According to HSE06, the neutral V_Pt defect (next to 2 Hf, 8 Pt and 2 Sc) in tetragonal ScHfPt6 [P4/mmm] (32-atom supercell, elemental reference states) (remark: doubtful: it includes the strain energy of another functional's geometry) has a formation enthalpy of 2.4 eV.
At the r2SCAN level, a neutral P-on-Cu antisite in ScCu4P2 [P42/mnm] (28-atom cell, from the pure elements) shows a formation enthalpy of 1.9 eV.
At the MACE-MPA-0 (machine-learned potential) level, the neutral V_Ir defect (12-fold site) in hexagonal CrIr2 [P-62m] (Cr-rich limit, 27-atom supercell) shows a formation enthalpy of 1.8 eV.
At the r²SCAN+rVV10 level, the neutral V_Cu defect (5-fold site) in monoclinic K2Y4Cu4Se9 [C2/m] (38-atom supercell, elemental reference states) (remark: doubtful: it includes the strain energy of another functional's geometry) shows a formation enthalpy of 0.4 eV.
At the HSE06 level, the neutral Sc_Ge defect in orthorhombic Sc5Ge2Te2 [Cmce] (36-atom supercell, elemental reference states) (remark: doubtful: it includes the strain energy of another functional's geometry) shows a formation enthalpy of 3.8 eV.
According to r²SCAN+rVV10, the neutral V_Co defect in cubic W6IrCo [Pm-3] (32-atom supercell, elemental reference states) has a formation enthalpy of 3.2 eV.
At the MS2 level, the neutral P_Ga defect (site 1 of 2) in monoclinic In3Ga2Al3P8 [Pm] (32-atom supercell, elemental reference states) (remark: doubtful: it includes the strain energy of another functional's geometry) shows a formation enthalpy of 2.8 eV.
At the LDA level, the neutral Cd_i defect in monoclinic CdZn3S2Te2 [Pm] (32-atom supercell, elemental reference states) (remark: doubtful: it includes the strain energy of another functional's geometry) shows a formation enthalpy of 1.9 eV.
According to LDA, the neutral H_i defect in orthorhombic distrontium silicide (Sr-rich limit, 24-atom supercell) (remark: doubtful: it includes the strain energy of another functional's geometry) has a formation enthalpy of 0.0 eV.
According to PBEsol, a neutral Te vacancy (site 1 of 4) in MgBeCd2Te4 [Cm] (48-atom cell, from the pure elements) (remark: doubtful: it relaxed to a cell whose proportions differ from the given one's by over 8%) has a formation enthalpy of 2.9 eV.
At the LDA level, a neutral Pb vacancy (site 1 of 2) in Pb2CdSnTe4 [R3m] (32-atom cell, from the pure elements) (remark: doubtful: it includes the strain energy of another functional's geometry) shows a formation enthalpy of 1.7 eV.
According to PBEsol, the neutral V_N defect (site 1 of 8) in trigonal ScInAl6N8 [P3m1] (64-atom supercell, elemental reference states) has a formation enthalpy of 5.4 eV.
At the LDA level, a neutral Pt vacancy in PtNiAl2 [I-4m2] (36-atom cell, from the pure elements) (remark: doubtful: it includes the strain energy of another functional's geometry) shows a formation enthalpy of 2.6 eV.
At the r²SCAN+SOC level, a neutral Ru interstitial in LaTa2Ru3 [P4/mmm] (24-atom cell, from the pure elements) (remark: doubtful: it includes the strain energy of another functional's geometry) shows a formation enthalpy of 3.8 eV.
At the HSE06 level, the neutral Ga_Sc defect in tetragonal ScV2Ga4 [I4/mmm] (28-atom supercell, elemental reference states) (remark: doubtful: it includes the strain energy of another functional's geometry) shows a formation enthalpy of 3.1 eV.
According to PBEsol, the neutral Hf_i defect in hexagonal Hf2CSi [P63/mmc] (32-atom supercell, elemental reference states) (remark: doubtful) has a formation enthalpy of 1.8 eV.